The reaction SiH3CH3(g) → SiH2CH3* + H* (dissociative adsorption) at two neighbouring top atoms (bare Si and bare Si) on Si(111) with H termination away from the reaction site (1.15 nm² cell) was studied in r2SCAN+rVV10, where its ΔZPE‡ (transition state minus adsorbed state) equals -0.03 eV, its zero-point vibrational contribution to the energy of the activated complex, relative to the separated reactants equals -0.02 eV, its change in the pre-reaction adsorption energy on including ZPE equals 0.01 eV and its ZPE contribution to the overall reaction energy, from the separated reactants to the product equals 0.05 eV.
Within r2SCAN+rVV10, the reaction O-HfBr3* + H2S → O-HfBr2(SH)* + HBr (co-reactant's ligand exchange; following O-H* + HfBr4 → O-HfBr3* + HBr; the grafted Hf is bonded to one O and one OH of the surface) on hydroxylated (101) surface of α-cristobalite SiO2, 4.9 OH nm⁻², all single silanols (1.63 nm² cell) is found to have a ΔZPE‡ (transition state minus adsorbed state) of -0.09 eV, a zero-point vibrational contribution to the energy of the activated complex, relative to the separated reactants of 0.00 eV, a change in the pre-reaction adsorption energy on including ZPE of 0.09 eV and a ZPE(separated products) − ZPE(separated reactants) of -0.02 eV.